Calculated properties

According to DFT-HSE06, ordered YSn0.75Si1.25 [C2, no. 5] has a formation energy of -0.4 eV/atom.
According to DFT (LDA), Br2Cl4Pb3 [P-3m1, no. 164] (remark: doubtful: it includes the strain energy of another functional's geometry) has a formation energy of -1.2 eV/atom.
At the PBEsol+D3 level, CaCu2O3 [Pmmn, no. 59] (remark: doubtful: it includes the strain energy of another functional's geometry) shows a formation energy of -1.4 eV/atom.
According to DFT-HSE06, CaCu4Sb2 [P42/mnm, no. 136] (remark: doubtful: it includes the strain energy of another functional's geometry) has a formation energy of -0.3 eV/atom.